reaction AlH3(N(CH3)3)* → AlH3* + N(CH3)3* on Rh(111) precovered with 1.3 hfac per nm², 1.57 nm² cell, hfac: hexafluoroacetylacetonate | RPBE//rev-vdW-DF2 (remark: it may split as it lands; only an estimate, as no saddle converged) | activation barrier relative to the adsorbed reactant: 2.81 eV